DFT results

r2SCAN + spin-orbit coupling run on KGdTe2 [R-3m] finished: magnetocrystalline anisotropy constant = 0.25 MJ/m³, magnetic anisotropy energy (MAE) = 0.22 meV per magnetic atom
r²SCAN run on LaMg2AuGe [I4mm, no. 107], recoil-free γ-ray resonance absorption by gold-197 finished: quadrupole splitting (QS) at the Au site = -1.79 mm/s, EFG Vzz (Au) = -16.8 ×10²¹ V/m², EFG asymmetry (Au) = 0.00
DD-RSH-CAM run on Ga4Sb3As [P-43m], O on As's site finished: transition level ε(1+/0) measured from the VBM = 0.29 eV, transition level ε(1+/0) measured down from the CBM = 0.18 eV, transition level ε(0/1-) measured from the VBM = 0.29 eV, transition level ε(0/1-) measured down from the CBM = 0.18 eV
r2SCAN+rVV10 with HSE06 band edges run on P-3m1 SrMg2Bi2(0001) on I-42d MgGeAs2(110) (remark: this method missed its lab check) finished: VBO (SrMg2Bi2 relative to MgGeAs2) = 0.83 eV